Computed values

Q: What does DFT (r2SCAN) give for Sr5V3O13 [P63/m, hexagonal]?
A: The net magnetic moment μ is 0.00 μB per atom.

Task: estimate the r2SCAN+rVV10 result for diindium selenide [P-3m1, trigonal].
Answer: net magnetic moment μ 0.00 μB per atom

Task: estimate the DFT (r2SCAN) result for SrNd63 [Fm-3m, cubic] (remark: 4f moments left out).
Answer: net magnetic moment μ 0.00 μB per atom

Task: estimate the r2SCAN, with faces that a learned potential relaxed and DFT didn't result for Zn2GeO4 [R-3].
Answer: energy of formation of a 5 nm nanocrystal based on surface slabs optimised with an ML potential instead of DFT -1.617 eV/atom

Q: What does r2SCAN+rVV10 give for La3Ir4Ge4 [Immm, orthorhombic]?
A: The elongation of the equilibrium morphology is 1.07, the equilibrium morphology flatness is 1.049, the surface energy weighted by Wulff facet area fractions is 1.51 J m⁻², the formation energy of a 5 nm nanoparticle is -0.673 eV/atom and the ECS sphericity is 0.95.

Task: estimate the DFT (r2SCAN) result for MnPt4 [I4/m, tetragonal].
Answer: volume per atom 15.1 Å^3/atom

Q: What does DFT (r2SCAN) give for the (11-23) facet of NiRh3Cd2 [R-3m, rhombohedral] (spin-restricted)?
A: The E_vac − E_F is 4.58 eV.

Task: estimate the HSE06+D3 result for Ge3Te2Se [P-3m1].
Answer: volume per atom 23.6 Å^3/atom

Q: What does r2SCAN+U give for Ca3FeAlZr2SiO12 [I-42d, tetragonal]?
A: The calculated smallest valence-to-conduction band separation at the same k-point is 3.34 eV.

Task: estimate the DFT (r2SCAN) result for the (11-20) surface of CdAl4As4S [R3m].
Answer: ionization potential (IP) 5.69 eV

Q: What does r2SCAN+rVV10 give for the (100) surface of Sc3MgIn [Cmcm]?
A: The E_vac − E_F is 3.71 eV.

Task: estimate the r2SCAN+rVV10 result for KCuTiTe3 [Cmcm, orthorhombic].
Answer: net magnetic moment μ 0.00 μB per atom